DFT results

| formula | symmetry | case | theory | volume [Å3/atom] |
|---|---|---|---|---|
| Cd₃ZnS₂Te₂ | P3m1, #156 | external pressure of 3 GPa | PET-MAD-S 1.6 (machine-learned potential) | 26.9 |
| Mo3TiC2Sn2 | P3m1 | - | DFT (PBEsol) | 14.5 |
| SrEuIr₄Ge₄ | Cmmm, #65 | - | DFT (PBEsol) | 18.2 |
| Cs₂Ga₂SeTe₃ | C2, #5 | - | DFT (LDA) | 35.0 |